Calculated properties

Formula & Case & Method & Remark & Result \\
\hline
NiCl$_{2}$(10$\bar{1}$4) facet & reaction Ni* + Cl* + CH3OH(g) → Ni(OCH3)* + HCl(g) at a top Ni atom (originally bonded to 5 Cl), 1.44 nm² cell & HSE06-D3(BJ)//r²SCAN+rVV10 & not checked against measurements & reaction energy of the ligand uptake step 0.45 eV \\
O-transfer step from adsorbed MoOCl to the Mo(110) surface, MoOCl* → MoCl* + O* & - & rev-vdW-DF2 & this method puts whole depositions too far uphill & Δ$_{r}$E for separately adsorbed species -0.01 eV \\
otherwise clean Si(001)-2×1 with an in-plane strain of −1.5% & reaction SiH2Cl* → SiH2* + Cl* (decomposition of an adsorbed fragment; the group's Cl moves to a surface Si atom that is three or more bonds from its site, and its Si atom bonds to a surface Si atom that is two bonds from its site) at the two atoms of one dimer (Si-SiH2Cl and Si-Cl), 2.29 nm² cell & HSE06-D3(BJ)//r²SCAN+rVV10 & r2SCAN+rVV10 missed its lab check on barriers; a state with two lone dangling bonds may have a lower, spin-polarized form & activation energy 0.56 eV; barrier for the reverse reaction 1.10 eV \\
solid Re(C5H5)(CO)3 & molecular crystal, space group P21/c, 4 formula units per primitive cell, hypothetical packing copied from the Mn analogue & rev-vdW-DF2 & this method missed its lab check on differences between like compounds; melting and decomposition are ignored; this method overstates metal-organics' vapor pressures, on average over tenfold; a very soft mode may overstate the entropy and pressure; this functional's sublimation energies depend on the pseudopotentials & log₁₀(P$_{sat}$/Pa) at 25 °C 0.4; log₁₀(P$_{sat}$/Pa) at 75 °C 2.5; log₁₀(P$_{sat}$/Pa) at 125 °C 4.1; sublimation point at 1 Torr 337 K \\
LaO → La + O (gas phase) & - & r²SCAN-D4//ωB97X-D3(BJ) & not checked against measurements; includes a large, rough spin-orbit shift; an atom's spin-orbit lowering may be too small & bond dissociation energy D_0 7.77 eV \\
Al_S in free-standing monolayer 1T-SnS$_{2}$ & - & r²SCAN+rVV10 & the same atoms are lower as another defect; not checked against measurements & formation energy when neutral (from fcc Al and α-S) 3.43 eV \\
anatase-phase TiO$_{2}$ with 2 Ca substituted for Ti and 2 O atoms removed in a cell of 8 formula units & lowest arrangement found, stress-free, space group P-1, the ideal anatase cell's axes a ≤ b, single domain at 0 K and fixed strain & r²SCAN+rVV10 with PBEsol's Born charges and ε∞ & this method missed its lab check; the anatase cell is probably only metastable; the anatase cell is partly reconstructed & mean static relative permittivity 13.7; static relative permittivity along the a axis 13.3; static dielectric tensor component ε$_{bb}$ 11.4; static dielectric tensor component ε$_{cc}$ 16.4 \\
nitrogen-on-oxygen substitutional defect in InGaZnO$_{4}$ (amorphous) & at an O site originally bonded to Ga at 1.85 Å, Zn at 2.05 Å, In at 2.16 Å, In at 2.55 Å & HISS & a learned potential made the glass; not checked against measurements, and a related check on crystals missed; one site in one model & E$_{CBM}$ - E(+1/-1) 1.25 eV; E(+1/-1) - E$_{VBM}$ 2.02 eV \\
free pair of neutral hydrogen and antimony atoms & lowest electronic state found, head-on collision, by centre-of-mass energy & scalar-relativistic ωB97M-V & not checked against measurements & r$_{min}$ at 1000 eV 0.204 Å; r$_{min}$ at 3000 eV 0.109 Å \\
reactant complex of the gas-phase abstraction Ir(MeCp)(cod) + H → Ir(cyclo[CH2CH2CHCHCH2CHCHCH])(MeCp) + H2 & doublet; cod: 1,5-cyclooctadiene & ωB97X-D3(BJ) & - & d(C–H) for the bond broken by the reaction 1.10 Å; MBO of the C–H bond that breaks in the reaction 0.94; internuclear distance R(H–H) of the bond created by the reaction 5.16 Å; Mayer bond index for the H-H bond formed by the reaction 0.00 \\
fourth transition state in the aqueous cleavage of the Sc-O bond of Sc(OH)2(H2O)-OSc(OH)2(H2O) (a cluster model of Sc2O3) by HF2⁻ & 3 further explicit waters, etchant at 1 mol/L, a path on which the metal first binds the new group; at this point: Sc-O breaks & B3LYP-D4/C-PCM & - & distance between the central Sc and the leaving O 2.897 Å; modulus of the imaginary frequency ω$_{i}$ 112 cm⁻¹ \\
SiO$_{2}$/GaN (polar faces) & Ga atom (bonded to 3 O at 1.78 to 1.92 Å and 1 N at 1.97 Å; 2.5 Å from the defect's centre; 1.2 Å into the amorphous SiO2 from the interface at the N face (000-1) of GaN) at interstitial H (charge +1; 3.6 Å into the amorphous SiO2 from the interface at the N face (000-1) of GaN) in a stack & r²SCAN ΔSCF on HSE06 geometries & atoms' shifts narrowly missed their lab check; one small model of the interface & Ga 2p core-level shift relative to the same atom in the defect-free structure 1.25 eV \\